First-principles data

We ran LAK on r²SCAN geometries on an H atom (neighbours Ga at 1.57 Å (which has 4 O); nearest O at 2.77 and 2.83 Å) at an O vacancy holding one H (charge +1; as H on metal; the missing O was bonded to 2 Ga and 1 Zn; nearest metals Ga at 1.9 Å, Zn at 2.4 Å, Ga at 2.9 Å, Ga at 3.0 Å and In at 3.5 Å) in a-InGaZnO4 (remark: such values missed their lab check, which had only other elements; a learned potential made the glass) and found that its electric quadrupole coupling constant C_Q of the ²H nucleus is 0.074 MHz and its quadrupolar asymmetry parameter η_Q is 0.01.